DFT results

r²SCAN gives AlTe (P6₃/mmc, no. 194) a hole mass in the heaviest direction of 1.26 mₑ, a holes' distance to the next band at their edge of 1.11 eV, an electrons' least distance to the next band, among the states near their edge of 0.26 eV, a holes' least distance to the next band, among the states near their edge of 0.94 eV and a mean electron mass within the layers in r2SCAN of 0.42 mₑ.